r2SCAN+rVV10 run on hexagonal ZnS(0001)A [4H polytype] with a tetragonal MoSi2(110) overlayer finished: shortest film–substrate distance = 2.18 angstrom, interfacial dipole energy = -1.61 eV
r2SCAN+rVV10 with HSE06 band edges run on I4/mmm MoSi2(110) on Fm-3m K2S(111) (remark: this method failed a lab check: a barrier's change between two metals on one substrate) finished: electron barrier height = 2.05 eV, hole barrier height = 1.30 eV
r2SCAN+rVV10 run on B2 HoRh(100) with a cubic TaN(100) overlayer finished: interface separation energy = 2.97 J m-2, shortest film–substrate distance = 2.42 angstrom, contact potential difference (CPD) = -0.28 eV
r2SCAN+rVV10 with HSE06 band edges run on AlB2-type YSi2(10-10)/tetragonal ZnSnP2(100) contact (remark: this method failed a lab check: a barrier's change between two metals on one substrate) finished: electron barrier height = 0.78 eV, hole barrier height = 0.93 eV
r2SCAN+rVV10 run on trigonal CaMg2Sb2(0001) with a rhombohedral LaCuO3(01-12) overlayer (remark: this method failed a lab check: work of separation) finished: interface separation energy = 3.62 J m-2
r2SCAN+rVV10 run on bilayer La2GeI2 finished: separation work = 0.197 J m-2, interlayer shear stiffness = 7.4 GPa/nm, vdW gap between facing atomic planes = 3.410 angstrom
r2SCAN+rVV10 with HSE06 band edges run on PbFI on WSi2N4 finished: CBM of PbFI relative to WSi2N4 = -1.221 eV
r2SCAN+rVV10 with HSE06 band edges run on CuAu(101)/β-silicon nitride-type Si3N4(10−10) finished: electron barrier height = 3.59 eV